First-principles data

molybdenum sulfide (MoS) (space group No. 6)
functional: r2SCAN+rVV10
formation energy: -0.70 eV/atom